First-principles data

- zincblende BP (F-43m, cubic): GGA-PBEsol unit-cell edge length a 4.520 Å, crystallographic density D<sub>x</sub> 3.004 g/cm³, average nearest-neighbor distance 1.957 Å, d<sub>min</sub>(B–first shell) 1.957 Å, first-shell B bond distance (max.) 1.957 Å; vs experiment: a = 4.538 Å (sphalerite, 298 K, low-temperature form), density 2.91 g/cm³ (zincblende)